Computed values

Task: estimate the DFT-PBEsol result for the (100) surface of BaYb2NiO5 (space group Immm) (7.4 Å film).
Answer: mean nearest-neighbour distance 2.128 Å, vertical distance between the film's topmost and bottommost nuclei 6.122 Å and separation of the closest pair of atoms 1.866 Å

Q: What does DFT-PBEsol give for a (110) thin film of Al₂NiPt (~8 Å thick, outermost Al replaced by Ga)?
A: The mean nearest-neighbour distance is 2.498 Å, the thickness t measured between outermost atomic centres is 6.599 Å and the first-neighbor distance from a substitutional site to the film's host atoms is 2.570 Å.

Task: estimate the DFT-r2SCAN result for ZrAsS(100) (space group Immm, no. 71) (5.4 Å thin film).
Answer: mean nearest-neighbour distance 2.506 Å, vertical distance between the film's topmost and bottommost nuclei 4.366 Å and separation of the closest pair of atoms 2.415 Å

Q: What does DFT-r2SCAN give for the (110) surface of CaYAuGe (space group F-43m) (5.0 Å film)?
A: The mean nearest-neighbour distance is 2.937 Å, the vertical distance between the film's topmost and bottommost nuclei is 3.332 Å and the separation of the closest pair of atoms is 2.843 Å.

Task: estimate the DFT-r2SCAN result for Pt₂HfMgSr(100) (space group I4̄m2, no. 119) (4.3 Å thin film).
Answer: mean nearest-neighbour distance 2.671 Å, vertical distance between the film's topmost and bottommost nuclei 2.724 Å and separation of the closest pair of atoms 2.502 Å

Task: estimate the DFT-r2SCAN result for the (11-20) surface of ScNbN2 (space group P63/mmc) (7.6 Å film).
Answer: mean nearest-neighbour distance 2.095 Å, vertical distance between the film's topmost and bottommost nuclei 6.145 Å and separation of the closest pair of atoms 1.954 Å

Q: What does DFT-r2SCAN give for GaNi₈Pt₂(110) (space group C2/m, no. 12) (3.5 Å thin film)?
A: The mean nearest-neighbour distance is 2.370 Å, the vertical distance between the film's topmost and bottommost nuclei is 2.539 Å and the separation of the closest pair of atoms is 2.319 Å.

Q: What does DFT-r2SCAN give for the (110) surface of ScRhCoIn (space group F-43m) (11.0 Å film)?
A: The mean nearest-neighbour distance is 2.623 Å, the vertical distance between the film's topmost and bottommost nuclei is 9.348 Å and the separation of the closest pair of atoms is 2.483 Å.

Q: What does DFT-r2SCAN give for the (110) surface of Hf5C4N (space group C2/m) (12.3 Å film)?
A: The mean nearest-neighbour distance is 2.188 Å, the vertical distance between the film's topmost and bottommost nuclei is 11.40 Å and the separation of the closest pair of atoms is 2.029 Å.

Q: What does DFT-r2SCAN give for the (100) surface of AgInS2 (space group Pmn21) (10.3 Å film)?
A: The mean nearest-neighbour distance is 2.433 Å, the vertical distance between the film's topmost and bottommost nuclei is 9.234 Å and the separation of the closest pair of atoms is 2.353 Å.

Task: estimate the DFT-HSE06 result for CrNaCs₂F₆(110) (space group Fm3̄m, no. 225) (12.2 Å thin film).
Answer: mean nearest-neighbour distance 2.164 Å, vertical distance between the film's topmost and bottommost nuclei 11.71 Å and separation of the closest pair of atoms 1.864 Å

Q: What does DFT-r2SCAN give for the (10-10) surface of Mg2Ga (space group P-62m) (9.4 Å film)?
A: The mean nearest-neighbour distance is 2.813 Å, the vertical distance between the film's topmost and bottommost nuclei is 7.718 Å and the separation of the closest pair of atoms is 2.755 Å.